First-principles data

[DFT-LDA] monoclinic ordered In₀.₃₇₅Al₀.₆₂₅P (space group Cm), mercury-on-aluminum substitution (site 4 of 5), 1 out of 10 (remark: doubtful: it includes the strain energy of another functional's geometry): ΔE_sub = 2.2 eV
[DFT-LDA] tetragonal Co3 Fe1 Ni3 Pt1 (space group P4̄m2), manganese-on-cobalt substitution (next to 4 Co, 4 Ni and 4 Pt), 1 out of 12 (remark: doubtful: it includes the strain energy of another functional's geometry): ΔE_sub = 0.1 eV
[PBE+D3(BJ)] trigonal ordered SnS₁.₅Te₀.₅ (space group P3m1), antimony-on-tellurium substitution, 1 out of 4: ΔE_sub = 0.4 eV
[DFT-LDA] rhombohedral C1 Ga2 S1 (space group R3m), arsenic-on-sulfur substitution, 1 out of 7 (remark: doubtful: it includes the strain energy of another functional's geometry): ΔE_sub = 1.8 eV
[MACE-MPA-0 (machine-learned potential)] Ti2HfCN2 (space group I4/mmm), V substituting for Ti, 1 in 10: ΔE_sub = 1.6 eV
[SevenNet-l3i5 (machine-learned potential)] tetragonal zirconium dioxide, titanium-on-zirconium substitution, 1 out of 8: ΔE_sub = 1.1 eV
[PET-OMat-S (machine-learned potential)] monoclinic ordered CdZnSi₀.₅Ge₀.₅S₄ (space group C2/m), antimony-on-germanium substitution, 1 out of 4: ΔE_sub = 0.2 eV
[r2SCAN meta-GGA] tetragonal Cu1 O2 Sn1 (space group P4mm), aluminum-on-copper substitution, 1 out of 8 (remark: doubtful: it includes the strain energy of another functional's geometry): ΔE_sub = -4.7 eV
[PBE+D3(BJ)] Hg3SeTe2 (space group I-4m2), As substituting for Se, 1 in 5 (remark: doubtful: it includes the strain energy of another functional's geometry): ΔE_sub = 1.0 eV
[DFT (PBEsol)] trigonal C2 Cs2 Pd1 (space group P3̄m1), boron-on-carbon substitution, 1 out of 12 (remark: doubtful: it includes the strain energy of another functional's geometry): ΔE_sub = 1.4 eV
[PW91] CuPt-ordered GaAlAs2 (space group R3m), In substituting for Al, 1 in 7 (remark: doubtful: it includes the strain energy of another functional's geometry): ΔE_sub = 0.7 eV
[DFT (PBE)] trigonal ordered Cd₀.₂₅Zn₀.₇₅S₀.₇₅Se₀.₂₅ (space group P3m1), magnesium-on-zinc substitution (next to 4 S), ε_biaxial = +3%, strain plane (0001) in the ordered-cell basis, doping level 1/12: ΔE_sub = -1.3 eV
[PET-OMat-S (machine-learned potential)] Ge3Si3N8 (space group Pm), B substituting for Si (site 1 of 3), 1 in 6: ΔE_sub = 2.8 eV
[vdW-DF-cx] NbWS4 (space group R3m), Sb substituting for Nb, 1 in 4 (remark: doubtful: it includes the strain energy of another functional's geometry): ΔE_sub = 5.2 eV
[DFT-LDA] ordered Zr₀.₅Ti₀.₅PCl, gallium-on-titanium substitution in a sheet, 1 out of 6 (remark: doubtful: it includes the strain energy of another functional's geometry): ΔE_sub = 2.5 eV
[DFT (PBE)] Li2TaNbO6 (space group R3), Na substituting for Li (site 1 of 2), 1 in 8: ΔE_sub = 0.7 eV
[PBE+D3] orthorhombic ordered In₀.₂₅Al₀.₇₅As₀.₂₅P₀.₂₅Sb₀.₅ (space group Pmm2), silicon-on-arsenic substitution, 1 out of 4 (remark: doubtful: it includes the strain energy of another functional's geometry): ΔE_sub = 1.6 eV
[DFT (PBEsol)] trigonal ordered Sn₀.₅Ge₀.₅ (space group P3m1), phosphorus-on-germanium substitution (site 1 of 3), 1 out of 12: ΔE_sub = 0.3 eV
[PET-OMat-S+D3(BJ) (machine-learned potential)] monoclinic Al1 As3 Ga2 (space group Cm), bismuth-on-arsenic substitution (next to 1 Al and 3 Ga), 1-in-15 doping, with -1% equibiaxial strain parallel to (001): ΔE_sub = 1.4 eV
[DFT-LDA] tetragonal Cl3 H1 Rb4 (space group P4/mmm), fluorine-on-chlorine substitution (site 1 of 2), 1 out of 12 (remark: doubtful: it includes the strain energy of another functional's geometry): ΔE_sub = -1.1 eV
[optB88-vdW] MoReS3Te (space group P3m1), Bi substituting for Te, 1 in 4 (remark: doubtful: it includes the strain energy of another functional's geometry): ΔE_sub = 0.0 eV
[revPBE+D3(BJ)] Sn3GeO8 (space group Immm), Bi substituting for Sn (site 2 of 2), 1 in 6 (remark: doubtful: it includes the strain energy of another functional's geometry): ΔE_sub = 2.8 eV
[DFT-LDA] rhombohedral Ge5 Si7 (space group R3), antimony-on-germanium substitution (site 5 of 5), 1 out of 10 (remark: doubtful: it includes the strain energy of another functional's geometry): ΔE_sub = 1.0 eV
[r2SCAN+rVV10] rock salt cesium chloride, rubidium-on-cesium substitution, 1 out of 16 (remark: doubtful: it includes the strain energy of another functional's geometry): ΔE_sub = 0.1 eV
[DFT (PBEsol)] tetragonal Ca4 O1 P2 (space group I4/mmm), chlorine-on-oxygen substitution, 1 out of 5 (remark: doubtful: it includes the strain energy of another functional's geometry): ΔE_sub = 5.1 eV
[r2SCAN meta-GGA] cubic calcium fluoride, chlorine-on-fluorine substitution, 1 out of 32: ΔE_sub = 3.5 eV
[DFT (PBEsol)] Ta6AuAg (space group Pm-3), Cd substituting for Ag, 1 in 4: ΔE_sub = 0.2 eV
[PET-OMAD-S (machine-learned potential)] trigonal ordered Hf₀.₅Ti₀.₅S₀.₅Se₁.₅ (space group P3m1), arsenic-on-selenium substitution (site 3 of 3), 1 out of 12 (remark: doubtful: it includes the strain energy of another functional's geometry): ΔE_sub = 1.6 eV
[DFT (PBEsol)] monoclinic Ge9 Si5 (space group Cm), phosphorus-on-silicon substitution (site 2 of 5), 1 out of 15 (remark: doubtful): ΔE_sub = 0.5 eV
[DFT-LDA] hexagonal As1 Br2 Rb1 Sn2 (space group P6̄m2), chlorine-on-bromine substitution, 1 out of 8 (remark: doubtful: it includes the strain energy of another functional's geometry): ΔE_sub = -0.2 eV
[PET-OMAD-S (machine-learned potential)] orthorhombic B2 Si1 V5 (space group Fmmm), niobium-on-vanadium substitution (3-fold site), 1 out of 20: ΔE_sub = 0.3 eV
[DFT (PBE)] trigonal C3 Hf1 Nb1 Ta1 (space group P3m1), titanium-on-hafnium substitution, 1 out of 4: ΔE_sub = 0.4 eV